With transition-state theory on HSE06-D3(BJ)//r²SCAN+rVV10, we obtain for the reaction O-H* + Si(NCO)4 → O-Si(NCO)3* + HNCO at a full inhibitor layer of (dimethylamino)trimethylsilane (bound by SiMe3(NMe2) + H* → SiC3H9* + C2H7N; 2.8 per nm²) on a-SiO2 slab with 4.1 surface OH per nm² (1.45 nm² slab cell, gas phase at 10 Pa) (remark: not checked against measurements; one patch of a glass that a learned potential made; the slab has a lower form; with estimated vibrations) a log10 of the first-order rate constant for reaction of the adsorbed species, in s⁻¹, at 250 °C of -15.9.
Calculations on MoCl5 adsorbed on a full inhibitor layer of 1,3-diisopropylimidazol-2-ylidene (bound by IiPr → C9H15N2* + ½ H2; 1.7 per nm²) on bare TiN(100) surface (1.78 nm² of surface per supercell) with optB88-vdW//r²SCAN+rVV10 (remark: not checked against measurements; its electronic state is in doubt) yield an energy change on adsorption of the intact molecule (negative if bound) of -3.75 eV.
With transition-state theory on r²SCAN+rVV10, we obtain for the reaction O-[C3H9Si]* + GaMe3 → O-GaMe2* + [C3H9Si]Me (GaMe3 = trimethylgallium) at a full inhibitor layer of (dimethylamino)trimethylsilane (bound by SiMe3(NMe2) + H* → SiC3H9* + C2H7N; 2.5 per nm²), less one molecule per cell, on amorphous HfO2 with 6.7 OH per nm² (1.19 nm² cell, gas at 10 Pa) (remark: not checked against measurements; one patch of a glass that a learned potential made; with estimated vibrations) a log10 of the prefactor of the reaction from the adsorbed state in s⁻¹ at 250 °C of 13.1 and a log10 of the first-order rate constant for reaction of the adsorbed species, in s⁻¹, at 250 °C of -9.6.
Calculations on bis(ethylcyclopentadienyl)ruthenium adsorbed on a full inhibitor layer of butyltrihydroxysilane (bound by Si(nBu)(OH)3 → SiC4H11O3* + ½ H2; 5.1 per nm²) on clean Ru(0001) (1.57 nm² slab cell, gas phase at 10 Pa) with transition-state theory on r²SCAN+rVV10 (remark: not checked against measurements; with estimated vibrations) yield a log₁₀ of the equilibrium fractional surface coverage of the undissociated molecule at 250 °C, reactions excluded of -8.5.
With r²SCAN+rVV10, we obtain for the reaction [C6H5N]H* + SiH3(NiPr2) → [C6H5N]SiH3* + HNiPr2 (SiH3(NiPr2) = (diisopropylamino)silane) at a full inhibitor layer of aniline (bound by aniline → C6H6N* + ½ H2; 2.7 per nm²) on clean W(110) (1.48 nm² of surface per supercell) (remark: not checked against measurements; other bonds change too) a reaction energy before product desorption, relative to the separated reactants of -2.01 eV and a net reaction energy with reactants and products at infinite separation of -1.61 eV.
With transition-state theory on optB88-vdW//r²SCAN+rVV10, we obtain for HfCl4 adsorbed on a full inhibitor layer of isopropanol (bound by iPrOH → C3H7O* + ½ H2; 3.4 per nm²), less one molecule per cell, on bare Cu(111) (1.48 nm² cell) (remark: not checked against measurements; with estimated vibrations) an Arrhenius parameter E_a of molecular desorption at 250 °C of 0.74 eV, a log10 of the rate constant for non-dissociative desorption in s⁻¹ at 150 °C of 8.0, a log10 of the rate constant for non-dissociative desorption in s⁻¹ at 250 °C of 9.7 and a log10 of the rate constant for non-dissociative desorption in s⁻¹ at 350 °C of 10.8.